Within r2SCAN with semicore states, an O atom (bonded to 1 Ga and 2 Zn at 1.83 to 1.91 Å) in amorphous phase of InGaZnO4 (270 K/ps quench) (quenched sample no. 3, free of defects) (remark: such values missed their lab check; a learned potential made the glass) is found to have an oxygen-17 quadrupolar coupling C_Q of 5.18 MHz.